Simulation summary

* dissociation of adsorbed CH3OH into adsorbed CH3O and H on the Co/Si-terminated CoSi2(110) surface: optB88-vdW//rev-vdW-DF2 (remark: the same calculation in rev-vdW-DF2 missed its lab check) activation barrier from the adsorbed reactant 0.48 eV, energy of the transition state relative to the gas-phase reactant -0.24 eV
* oxidative addition reaction IrCl3 + SiH4 → IrH(SiH3)Cl3 in the gas phase: PBE0-D3(BJ)//ωB97X-D3(BJ) (remark: the same calculation in ωB97M-V missed its lab check on activation energies; spin-contaminated; a lower saddle may exist; strong spin-orbit coupling is left out) transition-state enthalpy at 298 K (relative to the separated reactants, singlet path, step 1 of 2) 20.3 kJ/mol